First-principles data

Within r2SCAN, CsLiIrF6 (P312) is found to have a computed band-gap energy (incl. SOC) of 0.83 eV.

Within r2SCAN+rVV10, Sr3Ca2P3 (P63/mcm) is found to have an average volume per atom of 27.2 A^3/atom.

Within r2SCAN, the 197Au Mössbauer spectrum of Sr2Pt4AuSn3 (P-4m2) is found to have a Mössbauer quadrupole splitting of gold of 0.51 mm/s, an EFG tensor eigenvalue V_zz for Au of 4.79 ×10²¹ V/m² and an EFG asymmetry (Au) of 0.00.

Y2NiCoO6 (R-3) was studied in r2SCAN, where its magnetic ordering (Curie) temperature equals 259 K, its mean-field critical temperature equals 374 K, its Curie-Weiss temperature θ_CW equals 356 K, its energy span of the magnon dispersion equals 278 meV, its spin-wave stiffness constant D equals 259 meV Å² and its exchange stiffness equals 2.9 pJ/m.

Within r2SCAN, the 197Au Mössbauer spectrum of CaYAuIn (P4mm) is found to have a Mössbauer quadrupole splitting of gold of 0.41 mm/s, an EFG tensor eigenvalue V_zz for Au of 3.85 ×10²¹ V/m² and an EFG asymmetry (Au) of 0.00.

Within r2SCAN, Pd8Pt2Al (C2/m) is found to have an EFG tensor eigenvalue V_zz for Pt of -4.54 ×10²¹ V/m² and an EFG asymmetry (Pt) of 0.05.

Sc2Rh4Ir2C (I4/mmm) was studied in r2SCAN, where its EFG tensor eigenvalue V_zz for Ir equals -10.8 ×10²¹ V/m², its EFG asymmetry (Ir) equals 0.00, its size of the Ir NMR quadrupolar coupling C_Q equals 214 MHz and its frequency of the uppermost Ir NQR line equals 107 MHz.

C replacing O next to Al replacing Si in alpha-quartz silicon dioxide was studied in HSE06 (remark: Al_Si–C_O(-3) is lower with its parts further apart; Al_Si–C_O(-3) may not be converged), where its total magnetic moment in charge state -3 equals 0 μB.

Within r2SCAN, Hf4Co2IrCu (R-3m) is found to have an EFG tensor eigenvalue V_zz for Ir of -1.54 ×10²¹ V/m² and an EFG asymmetry (Ir) of 0.00.

La3MnPt8 (R3m) was studied in r2SCAN + spin-orbit coupling, where its Mn orbital moment for magnetization along the c axis equals 0.007 μB and its μ_orb of Mn (spins ∥ a) equals 0.019 μB.

The 193Ir Mössbauer spectrum of La2IrZn3Ge4 (P-4m2) was studied in r2SCAN, where its Mössbauer quadrupole splitting of iridium equals -0.71 mm/s, its EFG tensor eigenvalue V_zz for Ir equals -4.62 ×10²¹ V/m² and its EFG asymmetry (Ir) equals 0.00.

Within r2SCAN with HSE06 band edges, Cr on Ni's site in La2MgNiO6 (R-3) (in the growth that favours it most) is found to have a defect formation energy at the valence band maximum (q = +1) of -1.43 eV, a defect formation energy at the valence band maximum (q = 0) of 0.05 eV and a defect formation energy at the valence band maximum (q = -1) of 2.38 eV.

Within r2SCAN + spin-orbit coupling, conduction electrons in yttrium oxytungstate (Y2WO6) (P212121) (remark: The electrons are so heavy that they may hop rather than move in bands, which the calculation assumes) is found to have a maximum power factor per unit relaxation time (PF/τ) at 300 K of 3.4 ×10¹⁰ W/(m K² s), a maximum power factor per unit relaxation time (PF/τ) at 600 K of 3.5 ×10¹⁰ W/(m K² s) and a maximum power factor per unit relaxation time (PF/τ) at 900 K of 3.4 ×10¹⁰ W/(m K² s).

NiRhP (P4/nmm) was studied in r2SCAN, where its lowest of the three principal unscreened plasma energies equals 3.07 eV, its lowest plasmon energy equals 22.15 eV and its hyperbolic window width equals 0.00 eV.

Within HSE06 + spin-orbit coupling, tetradymite (Bi2Te2S) is found to have a S_undoped(600 K) of -79 uV/K and a S_undoped(900 K) of -48 uV/K.

Within r2SCAN, La2AuGa7 (P-4m2) is found to have an EFG tensor eigenvalue V_zz for Au of -18.0 ×10²¹ V/m² and an EFG asymmetry (Au) of 0.00.

Within HSE06 + spin-orbit coupling, p-type conduction in Bi2Ge2Te5 (R3m) is found to have a thermopower at 300 K for a doping level of 1e+21 cm⁻³ of 8 uV/K.

Nb4B3C2 (Cmcm) was studied in r2SCAN, where its lowest plasmon energy equals 22.90 eV and its hyperbolic window width equals 0.00 eV.

La2RhAuCd4 (Amm2) was studied in r2SCAN, where its EFG tensor eigenvalue V_zz for Au equals 34.3 ×10²¹ V/m², its EFG asymmetry (Au) equals 0.45, its size of the Au NMR quadrupolar coupling C_Q equals 454 MHz and its frequency of the uppermost Au NQR line equals 234 MHz.

Within r2SCAN, a disordered solid solution of Ru0.75Co0.25Si (P213) is found to have an alloy mixing energy E_mix of 19.8 meV per atom, an interaction parameter Ω of 0.211 eV per shared site, a net spin moment m_s of 0.13 μB/atom and an excess volume over the linear Vegard interpolation between end members of 1.4 %.

Ba4Zn2In (R-3m) was studied in r2SCAN, where its log-log slope of magnetic moment versus volume equals 4.08 and its incompressibility K equals 16.3 GPa.

Within HSE06, Ni replacing Si in a-Hf16.67Si16.67O66.67 (remark: this method missed its lab check; a learned potential made the glass; only 2 of 6 sites gave a value) is found to have a site-to-site standard deviation of the vertical transition level (0 → +1) relative to the valence band maximum of 0.01 eV.

Al replacing Zr in K2Zr(BO3)2 (R-3m) (Δμ at the growth limit of lowest defect ΔH_f) was studied in r2SCAN with HSE06 band edges (remark: further charges may be stable), where its E_form (E_F at midgap) equals 0.59 eV.

Within r2SCAN, AgAlSiS4 (I-4) is found to have a polaron effective mass m_p* (holes) of 3.1 m0.

NiIr4 (I4/m) was studied in r2SCAN, where its size of the Ir NMR quadrupolar coupling C_Q equals 87.2 MHz and its frequency of the uppermost Ir NQR line equals 49.8 MHz.

Within r2SCAN, Ba2CaZn2 (P4/mbm) is found to have a size of the Ca NMR quadrupolar coupling C_Q of 1.73 MHz, a frequency of the uppermost Ca NQR line of 0.370 MHz, an EFG tensor eigenvalue V_zz for Zn of 3.70 ×10²¹ V/m², an EFG asymmetry (Zn) of 0.28, a size of the Zn NMR quadrupolar coupling C_Q of 10.9 MHz and a frequency of the uppermost Zn NQR line of 3.23 MHz.

CsHgF6 (C2/m) was studied in r2SCAN, where its size of the Hg NMR quadrupolar coupling C_Q equals 253 MHz and its frequency of the uppermost Hg NQR line equals 126 MHz.

Within HSE06 + spin-orbit coupling, holes in Ba3(BO3)P (P63/mmc) is found to have a thermopower at 900 K for a doping level of 1e+21 cm⁻³ of 121 uV/K.

Within r2SCAN, Mg4IrBi (C2/c) is found to have an EFG tensor eigenvalue V_zz for Ir of -43.4 ×10²¹ V/m², an EFG asymmetry (Ir) of 0.08, a size of the Ir NMR quadrupolar coupling C_Q of 856 MHz and a frequency of the uppermost Ir NQR line of 428 MHz.

Within r2SCAN+rVV10, AuI(001)/SiO2(001) (P41212) is found to have a work of separation per unit area of 0.35 J m-2, a d_min (film–substrate) of 2.56 Å and a dipole-induced potential shift at the interface of -2.20 eV.

Within r2SCAN, Mn3Fe (Immm) is found to have a universal anisotropy of 1.4.

Pm replacing In in In4Sn3O12 (P1) (1a position (0, 0, 0), optimal growth conditions for forming this defect) was studied in r2SCAN with HSE06 band edges (remark: further charges may be stable), where its defect formation energy at the valence band maximum (q = 0) equals 0.86 eV.